First-principles data

Formula  Space group  System  Theory  Remark  Result
the third transition state in the aqueous cleavage of the Ge-Ge bond of Ge(GeH3)2F-GeH3 (a cluster model of germanium) by OH⁻  -  3 further explicit waters, etchant at 1 mol/L, associative path; at this point: H transfer  B3LYP-D4/C-PCM  -  Ge-Ge distance (bond to the leaving group) 4.140 Å; magnitude of the imaginary frequency 1376 cm-1
ruthenium aluminide  Pm-3m, No. 221  cleavage through a sheet of Si on Ru sites in the (110) plane, Si at 1.99 atoms per nm² = 1 per 4 primitive cells of the plane, no net charge, fracture between atomic planes spaced 2.11 Å, Ru+Al-terminated on both sides  r²SCAN  not checked against measurements; r2SCAN probably overstates the clean faces' magnetism  change in the rigid work of separation per Si atom (from the pure crystal's) -1.13 eV; peak traction (in rigid separation) 32.9 GPa; relative change in the peak traction (from the pure crystal's) -6.9 %